At the DFT (r2SCAN) level, SrAgAu [Pnma, orthorhombic] shows a NN Ag–Au separation of 2.80 Å and a NN Sr–Au separation of 3.26 Å.
At the DFT (r2SCAN) level, WCoPt [Imm2, orthorhombic] shows a magnetic moment of 0.00 μB/atom.
At the DFT (r2SCAN) level, Y2CoNiB2N2 [P-4m2, tetragonal] shows a calculated band gap of 0.00 eV.
At the r2SCAN shifted to the HSE06 gap with spin–orbit coupling level, IrF3 [Fd-3m, cubic] shows a threshold energy for direct absorption of 10 per micrometer of 4.06 eV, a direct optical absorption coefficient α at λ = 589 nm of 0.00 per μm and a η_max of an ideal 0.5 μm thick solar cell (direct transitions only) of 2.0 %.
According to DFT (r2SCAN), YRh6As4 [P-6m2, hexagonal] has an incompressibility of 194 GPa.
According to DFT (r2SCAN), AgFe2S3 [P21/c, monoclinic] has a K/μ of 3.18, a longitudinal speed of sound of 4.14 km/s, a transverse elastic wave velocity v_t of 1.95 km/s, a Debye-averaged speed of sound of 2.19 km/s, a Θ_D of 238 K and a minimum phonon thermal conductivity of 0.59 W/(m K).
At the r2SCAN+rVV10 level, Sc7NBr12 [R-3, rhombohedral] shows an elastic stiffness C11 of 62.4 GPa, an elastic stiffness C12 of 16.2 GPa, an elastic stiffness C13 of 15.8 GPa, an elastic stiffness C33 of 68.2 GPa, an elastic stiffness C44 of 23.5 GPa and an elastic stiffness C14 of -0.2 GPa.
At the r2SCAN with spin–orbit coupling level, Cs2SeBr4Cl2 [I4/mmm, tetragonal] shows a valence-band spin splitting of 0.00 meV, a valence-band spin-splitting coefficient α of 0.00 eV Å, a conduction-band spin splitting of 0.00 meV and a spin-splitting coefficient α for conduction electrons of 0.00 eV Å.
According to r2SCAN+rVV10, In2GaCl3 [P-1, triclinic] has a ⟨q_Bader⟩(In) of 0.75 e, a ⟨q_Bader⟩(Ga) of 0.69 e and a ⟨q_Bader⟩(Cl) of -0.73 e.
At the DFT (r2SCAN) level, HfMn4Al [F-43m] shows a total DOS at the Fermi energy calculated with SOC of 0.60 per eV per atom and a cohesive energy with SOC of 3.89 eV/atom.
According to DFT (r2SCAN), C14 CaAl2 has an ε_2^inter(3 eV) of 14 and an ε_2^inter(5 eV) of 5.1.
According to DFT (r2SCAN), Y3In [Pm-3m, cubic] has an ε_2^inter(3 eV) of 7.0 and an ε_2^inter(5 eV) of 9.1.